{"compound": "TiN (100) contact on ZrGeO4 (001)", "method": "r2SCAN+rVV10 with HSE06 band edges", "remark": "this method failed a lab check: a barrier's change between two metals on one substrate", "electron barrier height [eV]": 0.84, "hole barrier height [eV]": 4.98}